First-principles data

formula & symmetry & case & method & remark & intrinsic resistivity at 300 K [μΩ-cm] & expt. \\
\hline
rhombohedral Y2InN & R-3m & - & r²SCAN & - & 38 & - \\
rhombohedral V2IrC & R-3m & - & PBEsol & - & 22 & - \\
cubic AuCu4Sn & F-43m & - & r²SCAN & - & 13 & - \\
tetragonal LaCuP & I4_1md & using the LaRhP cell parameters & PBEsol & - & 73 & - \\
tetragonal ZnTi2Mo & P4/mmm & - & PBEsol & - & 30 & - \\
hexagonal LuNiZn4 & P-6m2 & - & r²SCAN & - & 24 & - \\
cubic Pd6InSn & Fm-3m & - & PBEsol & - & 21 & - \\
tetragonal Hf4PdGa & I422 & - & PBEsol & - & 94 & - \\
hexagonal ordered W0.5Mo0.5C & P-6 & - & PBEsol & - & 22 & - \\
hexagonal HfTaCSb & P6_3mc & - & r²SCAN & - & 17 & - \\
Zr2V2W3 & R-3m & - & r²SCAN & - & 42 & - \\
TaNbSi3C5 & P3m1 & at 1.5 GPa & r²SCAN & - & 168 & - \\
tetragonal Sr2RuAgSi2 & P-4m2 & - & PBEsol & - & 34 & - \\
MgSnCu4 & F-43m & - & PBEsol & - & 9 & - \\
orthorhombic Ca2Rh3Ni2B4 & Fmmm & - & PBEsol & - & 22 & - \\
tetragonal SrAgZnSi2 & I-4m2 & - & r²SCAN & - & 14 & - \\
delta-AuSn & P63/mmc & - & PBEsol & - & 11 & resistivity = 8 μΩ cm (298 K) \\
tetragonal PdNiCuIn & I-4m2 & - & r²SCAN & - & 4 & - \\
orthorhombic IrNiCu2 & Pmm2 & - & r²SCAN & - & 19 & - \\
rhombohedral niobium gallium carbide & R3m & - & r²SCAN & - & 20 & - \\
trigonal CaLaIr & P3m1 & using the SrLaIr cell parameters & PBEsol & doubtful & 61 & - \\
hexagonal MgV4GaC2 & P-6m2 & - & PBEsol & - & 35 & - \\
trigonal tantalum hemicarbide & P-31m & - & r²SCAN & - & 31 & Ta2C (hexagonal): resistivity = 80 μΩ cm \\
tetragonal ZnPtPd2 & P4/mmm & - & PBEsol & - & 13 & - \\